Calculated properties

DFT (r2SCAN) predicts that t-Hf0.25Zr0.75O2:Ga (P42/nmc) with 12.5% Ga on the cation sublattice and 3.12% charge-compensating V_O on the O sublattice (σ = 0, single SQS configuration, Zr21Hf7Ga4O62) (remark: not checked against measurements; the tetragonal cell is distorted, and is tetragonal only on average) has a min(a_pc, b_pc, c_pc) of 5.069 Å, a b_pc (a_pc ≤ b_pc ≤ c_pc) of 5.094 Å and a pseudocubic long-axis length of 5.165 Å.

r2SCAN+rVV10 gives HfO2 + 12.5 at.% Ce (cation basis), orthorhombic Pbca, antipolar (ε_xx = ε_yy = -2% referred to the polar phase's (001) plane, this phase's own lowest-energy orientation, one SQS realization, Hf28Ce4O64) (remark: not checked against measurements) a min(a_pc, b_pc, c_pc) of 4.971 Å, a b_pc (a_pc ≤ b_pc ≤ c_pc) of 5.167 Å and a pseudocubic long-axis length of 5.273 Å.

DFT (LDA) gives antipolar orthorhombic (Pbca) ZrO2 with Al on 12.5% of the cation sites and compensating vacancies on 3.12% of the O sites (clamped to the polar phase's (111) plane at 0% biaxial strain, in its own lowest orientation, one quasi-random Zr28Al4O62 cell) (remark: not checked against measurements) a min(a_pc, b_pc, c_pc) of 4.961 Å, a b_pc (a_pc ≤ b_pc ≤ c_pc) of 5.016 Å and a pseudocubic long-axis length of 5.135 Å.

DFT (LDA) gives antipolar Pbca-Hf0.5Zr0.5O2 with 12.5% of the host cations replaced by yttrium and 3.12% of the oxygen sites left vacant to compensate (ε_xx = ε_yy = -2% referred to the polar phase's (111) plane, this phase's own lowest-energy orientation, one SQS realization, Hf14Zr14Y4O62) (remark: not checked against measurements) a min(a_pc, b_pc, c_pc) of 5.015 Å, a b_pc (a_pc ≤ b_pc ≤ c_pc) of 5.050 Å and a pseudocubic long-axis length of 5.129 Å.

DFT-PBEsol predicts that polar orthorhombic (Pca21) ZrO2 with La on 6.25% of the cation sites and compensating vacancies on 1.56% of the O sites (clamped to the polar phase's (111) plane at +3% biaxial strain, in its own lowest orientation, one quasi-random Zr30La2O63 cell) (remark: not checked against measurements) has a min(a_pc, b_pc, c_pc) of 5.140 Å, a b_pc (a_pc ≤ b_pc ≤ c_pc) of 5.199 Å and a pseudocubic long-axis length of 5.282 Å.

r2SCAN+rVV10 gives Pca2₁ HfO2 with 6.25% Sc on cation sites, compensated by vacancies on 1.56% of O sites (ε_xx = ε_yy = -2% referred to the polar phase's (111) plane, this phase's own lowest-energy orientation, one SQS realization, Hf30Sc2O63) (remark: not checked against measurements) a min(a_pc, b_pc, c_pc) of 4.989 Å, a b_pc (a_pc ≤ b_pc ≤ c_pc) of 5.023 Å and a pseudocubic long-axis length of 5.176 Å.

r2SCAN+rVV10 predicts that tetragonal (P42/nmc) Hf0.5Zr0.5O2 with N on 3.12% of the anion sites and compensating vacancies on 1.56% of the O sites (clamped to the polar phase's (111) plane at -2% biaxial strain, in its own lowest orientation, one quasi-random Hf16Zr16O61N2 cell) (remark: not checked against measurements) has a min(a_pc, b_pc, c_pc) of 5.068 Å, a b_pc (a_pc ≤ b_pc ≤ c_pc) of 5.079 Å and a pseudocubic long-axis length of 5.149 Å.

r2SCAN+rVV10 gives antipolar orthorhombic (Pbca) ZrO2 with Ga on 6.25% of the cation sites and compensating vacancies on 1.56% of the O sites (clamped to the polar phase's (001) plane at +3% biaxial strain, in its own lowest orientation, one quasi-random Zr30Ga2O63 cell) (remark: not checked against measurements) a min(a_pc, b_pc, c_pc) of 4.899 Å, a b_pc (a_pc ≤ b_pc ≤ c_pc) of 5.202 Å and a pseudocubic long-axis length of 5.419 Å.

DFT (r2SCAN) predicts that antipolar orthorhombic (Pbca) HfO2 with Ca on 6.25% of the cation sites and compensating vacancies on 3.12% of the O sites (clamped to the polar phase's (001) plane at +2% biaxial strain, in its own lowest orientation, one quasi-random Hf30Ca2O62 cell) (remark: not checked against measurements) has a min(a_pc, b_pc, c_pc) of 4.946 Å, a b_pc (a_pc ≤ b_pc ≤ c_pc) of 5.135 Å and a pseudocubic long-axis length of 5.362 Å.

DFT-PBEsol predicts that tetragonal P42/nmc Hf0.5Zr0.5O2 with Y substituting 6.25% of the cation sites and H substituting 3.12% of the anion sites (σ = 0, single SQS configuration, Hf15Zr15Y2O62H2) (remark: not checked against measurements) has a min(a_pc, b_pc, c_pc) of 5.067 Å, a b_pc (a_pc ≤ b_pc ≤ c_pc) of 5.078 Å and a pseudocubic long-axis length of 5.165 Å.

DFT (r2SCAN) gives tetragonal P42/nmc Hf0.5Zr0.5O2 with Al substituting 6.25% of the cation sites and H substituting 3.12% of the anion sites (σ = 0, single SQS configuration, Hf15Zr15Al2O62H2) (remark: not checked against measurements; the tetragonal cell is distorted, and is tetragonal only on average) a min(a_pc, b_pc, c_pc) of 5.067 Å, a b_pc (a_pc ≤ b_pc ≤ c_pc) of 5.068 Å and a pseudocubic long-axis length of 5.232 Å.

DFT (LDA) predicts that monoclinic (P21/c) HfO2 with Al on 3.12% and Y on 3.12% of cation sites and compensating vacancies on 1.56% of O sites (σ = 0, single SQS configuration, Hf30AlYO63) (remark: not checked against measurements) has a min(a_pc, b_pc, c_pc) of 5.059 Å, a b_pc (a_pc ≤ b_pc ≤ c_pc) of 5.135 Å and a pseudocubic long-axis length of 5.206 Å.

r2SCAN+rVV10 predicts that yttrium and tungsten co-doped tetragonal-phase ZrO2 (P42/nmc), at 6.25% and 3.12% of cation sites, respectively (σ = 0, single SQS configuration, Zr29Y2WO64) (remark: not checked against measurements) has a min(a_pc, b_pc, c_pc) of 5.095 Å, a b_pc (a_pc ≤ b_pc ≤ c_pc) of 5.114 Å and a pseudocubic long-axis length of 5.191 Å.

DFT-PBEsol gives the polar Pca2₁ phase of ZrO2 with 6.25 cat.% Sn (ε_xx = ε_yy = +2% referred to the polar phase's (111) plane, this phase's own lowest-energy orientation, one SQS realization, Zr30Sn2O64) (remark: not checked against measurements) a min(a_pc, b_pc, c_pc) of 5.084 Å, a b_pc (a_pc ≤ b_pc ≤ c_pc) of 5.101 Å and a pseudocubic long-axis length of 5.322 Å.

DFT (r2SCAN) predicts that centrosymmetric orthorhombic (Pbcn) HfO2 with Ti dopants on 6.25% of the metal sites (ε_xx = ε_yy = 0% referred to the polar phase's (001) plane, this phase's own lowest-energy orientation, one SQS realization, Hf30Ti2O64) (remark: not checked against measurements) has a min(a_pc, b_pc, c_pc) of 5.011 Å, a b_pc (a_pc ≤ b_pc ≤ c_pc) of 5.242 Å and a pseudocubic long-axis length of 5.617 Å.

hybrid DFT (HSE06) gives Ge-Sn co-doped m-ZrO2 (P21/c), 6.25 cat% Ge and 6.25 cat% Sn (σ = 0, single SQS configuration, Zr28Ge2Sn2O64) (remark: not checked against measurements) a min(a_pc, b_pc, c_pc) of 5.125 Å, a b_pc (a_pc ≤ b_pc ≤ c_pc) of 5.129 Å and a pseudocubic long-axis length of 5.370 Å.

DFT (r2SCAN) predicts that monoclinic (P21/c) ZrO2 with Ge on 3.12% of the cation sites and Sn on 3.12% of the cation sites (stress-free, one quasi-random Zr30GeSnO64 cell) (remark: not checked against measurements) has a min(a_pc, b_pc, c_pc) of 5.148 Å, a b_pc (a_pc ≤ b_pc ≤ c_pc) of 5.181 Å and a pseudocubic long-axis length of 5.363 Å.

r2SCAN+rVV10 predicts that monoclinic (P21/c) ZrO2 with Eu on 12.5% of the cation sites and compensating vacancies on 3.12% of the O sites (stress-free, one quasi-random Zr28Eu4O62 cell) (remark: not checked against measurements) has a min(a_pc, b_pc, c_pc) of 5.186 Å, a b_pc (a_pc ≤ b_pc ≤ c_pc) of 5.254 Å and a pseudocubic long-axis length of 5.336 Å.

r2SCAN+rVV10 gives (Sc, W):ZrO2, antipolar orthorhombic Pbca, Sc/(all cations) = 12.5%, W/(all cations) = 6.25% (σ = 0, single SQS configuration, Zr26Sc4W2O64) (remark: not checked against measurements) a min(a_pc, b_pc, c_pc) of 5.012 Å, a b_pc (a_pc ≤ b_pc ≤ c_pc) of 5.066 Å and a pseudocubic long-axis length of 5.239 Å.

hybrid DFT (HSE06) gives scandium and molybdenum co-doped tetragonal-phase HfO2 (P42/nmc), at 6.25% and 3.12% of cation sites, respectively (σ = 0, single SQS configuration, Hf29Sc2MoO64) (remark: not checked against measurements; the tetragonal cell is distorted, and is tetragonal only on average) a min(a_pc, b_pc, c_pc) of 5.064 Å, a b_pc (a_pc ≤ b_pc ≤ c_pc) of 5.068 Å and a pseudocubic long-axis length of 5.191 Å.

DFT (r2SCAN) gives magnesium and molybdenum co-doped tetragonal-phase HfO2 (P42/nmc), at 3.12% and 3.12% of cation sites, respectively (σ = 0, single SQS configuration, Hf30MgMoO64) (remark: not checked against measurements) a min(a_pc, b_pc, c_pc) of 5.061 Å, a b_pc (a_pc ≤ b_pc ≤ c_pc) of 5.065 Å and a pseudocubic long-axis length of 5.206 Å.

DFT (r2SCAN) gives (Ba, W):HfO2, antipolar orthorhombic Pbca, Ba/(all cations) = 6.25%, W/(all cations) = 6.25% (σ = 0, single SQS configuration, Hf28Ba2W2O64) (remark: not checked against measurements) a min(a_pc, b_pc, c_pc) of 5.064 Å, a b_pc (a_pc ≤ b_pc ≤ c_pc) of 5.117 Å and a pseudocubic long-axis length of 5.255 Å.

r2SCAN+rVV10 gives antipolar Pbca-Hf0.5Zr0.5O2 with 12.5% of the host cations replaced by terbium and 3.12% of the oxygen sites left vacant to compensate (σ = 0, single SQS configuration, Hf14Zr14Tb4O62) (remark: not checked against measurements) a min(a_pc, b_pc, c_pc) of 5.067 Å, a b_pc (a_pc ≤ b_pc ≤ c_pc) of 5.131 Å and a pseudocubic long-axis length of 5.264 Å.

DFT (r2SCAN) predicts that antipolar orthorhombic (Pbca) ZrO2 (clamped to the polar phase's (101) plane at 0% biaxial strain, in its own lowest orientation) (remark: not checked against measurements) has a min(a_pc, b_pc, c_pc) of 5.072 Å, a b_pc (a_pc ≤ b_pc ≤ c_pc) of 5.096 Å and a pseudocubic long-axis length of 5.265 Å.